DFT results

* zinc-blende SiGe (space group F-43m), As on Si's site next to a vacancy of Si, an ordered alloy: hybrid DFT (HSE06) (remark: As_Si–v_Si(-3) can rearrange into a lower defect; shallow levels aren't counted) lowest stable charge state -3 e
* Co2MnAl (space group Fm-3m, No. 225), single yttrium impurity atom: DFT (r2SCAN) (remark: it replaces Mn) solution energy E_sol at solute saturation 2.04 eV, volume change 13.3 Å³ per solute atom, solute magnetic moment -0.2 Bohr magnetons
* α-zinc pyrovanadate(11-1) surface, terminated by O over O and ZnO, from the bulk band edges: DFT (r2SCAN) conduction band minimum below the vacuum level 4.59 eV
* rock-salt TaC (space group Fm-3m), dilute F solute on C's site: DFT (r2SCAN) solution energy E_sol at solute saturation 2.01 eV, volume change 4.8 Å³ per solute atom
* La3BeAlS7 (space group P63), S vacancy, site 6c at 0.11 0.59 0.28: DD-RSH-CAM (remark: further charges may be stable) E(2+/1+) - E_VBM 2.51 eV, E_CBM - E(2+/1+) 0.81 eV, E(1+/0) - E_VBM 2.92 eV, E_CBM - E(1+/0) 0.41 eV
* CuPt-ordered GaAlAs2, silicon atom occupying an aluminum lattice site, optimal growth conditions for forming the defect: r²SCAN with HSE06 band edges formation energy ΔE_f with the Fermi level at the center of the bandgap 0.33 eV
* Bi2O2(SO4) (space group C2/c, No. 15), fluorine atom occupying an oxygen lattice site, frac. coords [0.25, 0.47, 0.62], Wyckoff symbol 8f: r²SCAN with HSE06 band edges number of unpaired electrons in the +1 charge state 0.00, number of unpaired electrons in the 0 charge state 1, number of unpaired electrons in the -1 charge state 0.00
* Mg3Nb2O8 (space group Cmce, No. 64), vacant magnesium site, 8e site (0.25, 0.13, 0.25): r²SCAN with HSE06 band edges number of unpaired electrons in the +3 charge state 1, number of unpaired electrons in the +2 charge state 0.00, number of unpaired electrons in the +1 charge state 1, number of unpaired electrons in the 0 charge state 0.00, number of unpaired electrons in the -1 charge state 1, number of unpaired electrons in the -2 charge state 0.00